Computed values

We ran TPSS on Y₃Tl (Pm-3m, No. 221) ((111) in-plane biaxial strain of -0.75%) and found that its electronic density of states near the Fermi level (within about 0.2 eV) is 1.463 states/eV per atom, its mean Fermi speed is 2.322 10⁵ m/s, its energy difference ΔE with respect to the unstrained lattice is 1.056 meV/atom and its mean biaxial stress (tension positive) is -0.800 GPa.

When tetragonal TiIr (-1.6% uniaxial strain parallel to [110]) is calculated with LDA, the electronic density of states near the Fermi level (within about 0.2 eV) is 1.016 states/eV per atom, the mean Fermi speed is 4.242 10⁵ m/s, the energy difference ΔE with respect to the unstrained lattice is 2.085 meV/atom and the uniaxial stress σ (positive in tension) is -3.308 GPa.